First-principles data

With r2SCAN+rVV10, we obtain for a t-Hf0.5Zr0.5O2 (112) slab in vacuum (P42/nmc, 8 cation layers) (3.6 × 3.6 × 5.2 Å cell setting, Hf/Zr ordered in alternate layers, 3 excess O bound as peroxide per 37 Å² of each surface) (remark: not checked against measurements; it may have no barrier to the lower form; only metastable) a surface formation energy (mean of both faces, relative to the crystal and free O2 at 0 K) of 2.28 J m-2, an energy measured from the monoclinic (P21/c) bulk and a reservoir of free O2 at 0 K of 747.3 meV per cation, an energy relative to the most stable structure found for this film of 4 meV per cation and an absolute vacuum-level difference between the two surfaces of 0.25 eV.
Calculations on a slab model of the orthorhombic Pca21 ZrO2 (010) surface (free-standing, 6 cation layers) (uncapped clean surfaces, c-axis polar) with LDA on r2SCAN+rVV10 geometries (remark: not checked against measurements) yield a surface formation energy (mean of both faces) of 1.93 J m-2, an energy with respect to the bulk monoclinic (P21/c) phase of 578.2 meV per cation, a parent-crystal ΔE vs. bulk monoclinic (P21/c) of 40.1 meV per cation and an absolute vacuum-level difference between the two surfaces of 0.00 eV.